First-principles data

| Crystal | Space group | Functional | Remark | Formation energy [eV/atom] |
|---|---|---|---|---|
| Mn2RhIn | F-43m | GGA-PBEsol | not the ground state | 0.1 |
| Cl3Si | R-3 | RPA@r²SCAN | - | -1.3 |
| CVZr | I-42d | PET-MAD-S 1.6 (machine-learned potential) | - | -0.5 |
| LiBeAs | P-6m2 | r²SCAN+D3(BJ) | - | 0.2 |
| CdS5Se3Zn7 | P3m1 | AM05 | doubtful: it includes the strain energy of another functional's geometry | -0.7 |
| BNi6Si2 | P-62m | DFT-LDA | doubtful: it includes the strain energy of another functional's geometry | -0.6 |
| AgCu4In | F-43m | r²SCAN | - | 0.0 |
| Ca3AgAl3Sn2 | P-62m | PET-OMAD-S (machine-learned potential) | - | -0.5 |